Computed values

r²SCAN+rVV10 predicts that the reaction Mg* + pyridine(g) → Mg(py)* (py = pyridine) at a top Mg atom (originally bonded to 5 Cl) on (10-14) MgCl2 (1.56 nm² surface cell) (remark: not checked against measurements) has a reaction energy of the ligand's uptake of -1.27 eV.

ωB97M-V//ωB97X-D3(BJ) gives gaseous ZrMeF (name: fluoro(methyl)zirconium) (remark: not checked against measurements) an anion vertical detachment energy of 0.90 eV.

HSE06 ΔSCF on r²SCAN geometries gives the C_{N} defect in disilicon dinitride oxide (space group #36) (charge -1, atom: Si with 1 O at 1.65 Å, 1 C at 1.73 Å and 2 N at 1.75 to 1.76 Å, 1.7 Å from the defect) (remark: such values missed their lab check; the frozen core may make Si's shifts 10 to 20% too large) a core-level Si 2p binding-energy shift (relative to the perfect crystal) of -1.75 eV.

DD-RSH-CAM predicts that the Al_{Mo} defect in 2H-moly disulfide (space group #194) (remark: a lower state may be missing; this method missed its lab check) has a lowest stable charge of -2 e.

HSE06 gives a single N-for-O substitution in an amorphous InGaZnO4 model obtained by cooling at 3 K ps⁻¹ (nearest neighbors of the original O atom: Ga (1.85 Å), Zn (1.96 Å), In (2.16 Å), In (2.38 Å)) (remark: a learned potential made the glass; not checked against measurements, and a related check on crystals missed; one site in one model) a transition level above valence band (+1/-1) of 1.27 eV.

GGA-PBEsol gives Ca-doped SrHfO3 perovskite (4 Ca replacing Sr per 8 f.u.) (single quasirandom supercell, fully relaxed at zero pressure, Pm phase, pseudocubic lattice parameters a ≤ b ≤ c) (remark: not checked against measurements; the perovskite cell's tilts and polarity may come from its cation order; the cell is polar, so this may be a frozen ferroelectric's response; includes local shifts around the defects) an ionic polarization from formal charges of 1.8 μC/cm².

rev-vdW-DF2 gives adsorbed SiH on the Co/Si-terminated (100) surface of CoSi (surface cell area 1.17 nm²) (remark: not checked against measurements; a forced packing, past saturation) a mean formation energy per adsorbate (15.4 per nm², against SiH4(g) and H2(g)) of -0.14 eV.

r²SCAN with HSE06 band edges gives the Na_{Zr} defect in ordered Hf0.5Zr0.5O2 (space group #4) (ordered alloy, under the most favorable growth conditions for the defect, Δμ_Na = -2.29 eV and Δμ_Zr = -9.04 eV relative to the elemental phases) (remark: not checked against measurements) a formation energy with Fermi level at valence band top (charge 0) of 4.91 eV, a formation energy with Fermi level at valence band top (charge -1) of 6.00 eV, a formation energy with Fermi level at valence band top (charge -3) of 8.71 eV and a formation energy with Fermi level in mid gap of 0.15 eV.